When SiC in P-3m1 (no spin) is calculated with DFT-r2SCAN, the density is 3.19 g/cm³ and the cohesive energy is 6.37 eV/atom. In the lab, SiC (2H wurtzite, P63mc) shows a density of 3.2 g/cm³ (single crystal, X-ray density, X-ray diffraction). In the lab, SiC (zincblende, F-43m) shows a cohesive energy of 6.15 eV per atom. We ran DFT-r2SCAN on Na2NiCuAl4Si2 in I4/mmm and found that its density is 3.24 g/cm³, its energy above competing phases is 93 meV/atom, its cohesive energy is 3.63 eV/atom and its states at Fermi level is 0.15 per eV per atom. We ran DFT-r2SCAN on lithium yttrium aluminum selenide (LiY6Al3Se14) in P3 and found that its density is 5.06 g/cm³, its energy above competing phases is 32 meV/atom and its cohesive energy is 4.78 eV/atom. We ran DFT-r2SCAN on LiNb2CO2 in P-3m1 and found that its density is 6.25 g/cm³, its energy above competing phases is 79 meV/atom, its cohesive energy is 6.50 eV/atom and its states at Fermi level is 0.17 per eV per atom. We ran r²SCAN+rVV10 on Lu3MgAs3Te in P4/nmm and found that its density is 7.98 g/cm³, its energy above competing phases is 26 meV/atom, its cohesive energy is 4.91 eV/atom and its states at Fermi level is 0.06 per eV per atom. When yttrium selenide (Y2Se3) in Immm is calculated with r²SCAN+rVV10, the density is 4.76 g/cm³, the energy above competing phases is 14 meV/atom and the cohesive energy is 5.53 eV/atom. In the lab, Y2Se3 (Fddd) shows a density of 5.13 g/cm³. We ran r²SCAN+rVV10 on KBaSr8Cu9P9 in R3m and found that its density is 4.63 g/cm³, its energy above competing phases is 32 meV/atom, its cohesive energy is 4.03 eV/atom and its states at Fermi level is 0.11 per eV per atom. We ran vdW-DF-cx on GdSI in Pmmn and found that its density is 5.08 g/cm³ and its energy above competing phases is 35 meV/atom. Measurements on GdSI (hexagonal, P-6) find a density of 4.98 g/cm³ (X-ray density). We ran DFT-r2SCAN on Ni2Pt intermetallic in P2_1/m and found that its density is 13.88 g/cm³, its cohesive energy is 5.07 eV/atom and its states at Fermi level is 0.788 per eV per atom. When La2Ta2O7Br2 in P42/m is calculated with DFT-r2SCAN, the density is 6.97 g/cm³ and the cohesive energy is 6.71 eV/atom. We ran r²SCAN+rVV10 on MgZnGe2Te5 in P3m1 and found that its density is 5.77 g/cm³, its energy above competing phases is 157 meV/atom, its cohesive energy is 2.89 eV/atom and its states at Fermi level is 0.60 per eV per atom. We ran r²SCAN+rVV10 on Na2SiB3 in R-3m and found that its density is 2.03 g/cm³, its energy above competing phases is 43 meV/atom and its cohesive energy is 4.41 eV/atom. When Nb16N17 in Pmm2 is calculated with DFT-r2SCAN, the density is 7.90 g/cm³, the energy above competing phases is 20 meV/atom, the cohesive energy is 6.89 eV/atom and the states at Fermi level is 0.16 per eV per atom. We ran r²SCAN+rVV10 on Sb2F3 in R3 and found that its density is 4.35 g/cm³, its energy above competing phases is 255 meV/atom and its cohesive energy is 3.37 eV/atom. We ran DFT-r2SCAN on calcium gadolinium manganese oxide (Ca8Gd15MnO32) in C2/m and found that its density is 5.95 g/cm³, its energy above competing phases is 93 meV/atom and its cohesive energy is 6.47 eV/atom. When zirconium iridium phosphide (ZrIrP) in Pnma is calculated with DFT-r2SCAN, the density is 11.32 g/cm³, the cohesive energy is 6.66 eV/atom and the states at Fermi level is 0.133 per eV per atom.